Simulation summary

Task: estimate the r²SCAN+rVV10 result for C16H6O10Ti2 [I4_122] (for T = 300 K).
Answer: lattice thermal conductivity of a polycrystal with 100 nm grains 1.1 W/m·K, lattice thermal diffusivity 1.3 mm²/s and mode-heat-capacity-weighted average anharmonic linewidth as a percentage of frequency 2.0